HSE06 hybrid DFT predicts that interstitial O near the interface of Al2O3 on GaN(0001) (3.1 Å into the amorphous Al2O3 from interface 1, the Ga face, (0001), of GaN against Al2O3, bonded to 2 Al + 1 O at charge 0, bonded to 3 Al at charge -2) (remark: one site in one model; this method missed its lab check; includes rebonding) has a mass-weighted displacement ΔQ between the charge states (0/-2) of 10.4 amu^½ Å. DD-r2SCAN predicts that calcium at the aluminum position in AlN (spin magnetic moments of 1 and 0 μB in charge states 0 and -1, respectively) has a mass-weighted displacement ΔQ between the charge states (0/-1) of 1.48 amu^½ Å and a largest displacement of an atom between the charge states (0/-1) of 0.14 Å. HSE06 hybrid DFT gives substitutional copper in C in Fd-3m (spin magnetic moments of 3 and 2 μB in charge states 0 and -1, respectively) a mass-weighted displacement ΔQ between the charge states (0/-1) of 0.86 amu^½ Å and a largest displacement of an atom between the charge states (0/-1) of 0.09 Å. r2SCAN meta-GGA gives a vacancy of N in beta-Si3N4 in P63/m (on the N site with 3 Si neighbours at a mean 1.74 Å, net spin 1 μB at charge 0 and 0 μB at charge -1, in a metastable form at charge 0) a mass-weighted displacement ΔQ between the charge states (0/-1) of 1.64 amu^½ Å and a largest displacement of an atom between the charge states (0/-1) of 0.23 Å. r2SCAN meta-GGA predicts that Mn on Ga's site in InGaZnO4 in P2/m (with its cations ordered, net spin 4 μB at charge 0 and 5 μB at charge -1) (remark: one charge would lose its carrier to a band) has a mass-weighted displacement ΔQ between the charge states (0/-1) of 2.51 amu^½ Å and a largest displacement of an atom between the charge states (0/-1) of 0.24 Å. r2SCAN meta-GGA predicts that boron at the carbon position in 4H-SiC (quasi-cubic C site, spin moment 2 μB in charge state +1 and 1 μB in charge state 0) (remark: one charge would lose its carrier to a band) has a mass-weighted displacement ΔQ between the charge states (+1/0) of 0.58 amu^½ Å and a largest displacement of an atom between the charge states (+1/0) of 0.05 Å. HSE06 hybrid DFT gives a pair made of substitutional zinc and substitutional boron in Si (spin magnetic moments of 0 and 1 μB in charge states -1 and -2, respectively) (remark: the pair isn't bound at some charges) a mass-weighted displacement ΔQ between the charge states (-1/-2) of 3.56 amu^½ Å and a largest displacement of an atom between the charge states (-1/-2) of 0.41 Å. DD-r2SCAN gives tantalum at the silicon position in zinc-blende SiGe (ordered compound, not a random alloy, M_tot(q = 0) = 1 μB, M_tot(q = -1) = 2 μB) a mass-weighted displacement ΔQ between the charge states (0/-1) of 0.81 amu^½ Å and a largest displacement of an atom between the charge states (0/-1) of 0.02 Å.